[PBE+D3(BJ)] ZnO (space group P63/mmc) (remark: doubtful): mean electronic relative permittivity = 5.413; vs measured: ZnO (wurtzite, P63mc): electronic permittivity 3.75